Calculated properties

Within vdW-DF-cx, Al6 C5 N1 Ti12 in P-31m, no. 162 is found to have a density of states within about 0.4 eV of the Fermi level of 0.405 states/eV per atom.